Calculations on monoclinic BiInSr₂O₂Te₃ (space group Cm, monoclinic) with DFT-r2SCAN yield a hole mass (harmonic mean over directions) of 0.432 m_e.
With SOGGA11, we obtain for monoclinic PS₃F (space group Pc, monoclinic) a hole mass (harmonic mean over directions) of 1.644 m_e.